Formula, Case, Method, Remark, Result
nitrogen vacancy near the Si₄O₅N₂/Si(001) interface, "within a-Si₄O₅N₂, 1.0 Å beyond interface 2, first shell of 3 Si", HSE, one site in one model; the defect moves or rebonds away from this site, net spin polarization N↑ − N↓ in charge state -1 0.00 μ_B; R_min(Si-Si) across the vacancy (charge -1) 2.90 angstrom
"near-interface V_Si in the Si(001)/SiO₂ system, interface model 3", "depth 4.8 Å in Si (interface 2), site coordinated by 4 Si", HSE, one site in one model, "net spin polarization N↑ − N↓ in charge state +1 1 μ_B; R_min(Si-Si) across the vacancy (charge +1) 2.73 angstrom; highest Hirshfeld atomic spin density, on Si, q = +1 0.42 μ_B"